First-principles data

zinc-blende AlP in F-43m (-1.2% biaxial strain in the (110) plane) was studied in LDA (remark: without LO-TO splitting), where its highest Γ-point phonon frequency equals 450 cm^-1. Measurements on unstrained AlP (zincblende, F-43m) find a zone-centre TO phonon of 54.62 meV (300 K). tetragonal yttrium oxychloride in P4/nmm (+3.38% shear deformation between [001] and [100]) was studied in r2SCAN, where its lowest optical phonon frequency at Γ (imaginary shown as negative) equals 97.71 cm^-1, its ⟨ε_∞⟩ equals 3.978 and its orientationally averaged refractive index in the long-wavelength limit equals 1.994.